{"compound": "InSb3Te6", "space_group": "P2_1/m, #11", "method": "r2SCAN+rVV10 with the gap of HSE06, with independent particles", "film's extinction coefficient k at 193 nm": 1.76, "film's refractive index n at 193 nm": 1.19}
{"compound": "K4BC7SCl", "space_group": "P3m1, #156", "method": "hybrid DFT (HSE06)", "calculated least direct gap [eV]": 0.78, "density [g/cm³]": 1.79, "energy above competing phases [meV/atom]": 55}
{"compound": "Rb8AuIn11", "space_group": "R-3c", "method": "DFT (r2SCAN)", "calculated least direct gap [eV]": 0.82}
{"compound": "Hf4Ta8BiSb2As", "space_group": "Pmm2", "system": "(001) surface", "method": "DFT (r2SCAN)", "surface energy [J/m²]": 1.03}
{"compound": "La3NiRh2P3", "space_group": "P63/mmc", "method": "DFT (r2SCAN)", "volume [Å³ per atom]": 20.2}
{"compound": "InPb4Bi", "space_group": "Amm2, #38", "system": "(031) surface", "method": "DFT (r2SCAN)", "surface energy [J/m²]": 0.29}
{"compound": "IrZnGa", "space_group": "Fdd2, #43", "method": "DFT (r2SCAN)", "volume [Å³ per atom]": 13.9}
{"compound": "NbB2", "space_group": "I4_1/amd, #141", "method": "DFT (r2SCAN)", "volume [Å³ per atom]": 9.2}
{"compound": "Al3Te5", "space_group": "Pnnm, #58", "system": "(301) surface", "method": "DFT (r2SCAN)", "surface energy [J/m²]": 0.30}
{"compound": "ordered LuInTe1.6Se0.4", "space_group": "R-3m, #166", "method": "DFT (r2SCAN)", "energy of formation [eV per atom]": -1.13}
{"compound": "Rb2Au3", "space_group": "Immm, #71", "system": "(112) surface", "method": "DFT (r2SCAN)", "surface energy [J/m²]": 0.33}
{"compound": "Ta9As", "space_group": "Cmcm, #63", "method": "r2SCAN+rVV10", "density [g/cm³]": 16.00, "energy above competing phases [meV/atom]": 25, "cohesive energy [eV/atom]": 7.96, "states at Fermi level [per eV per atom]": 0.89}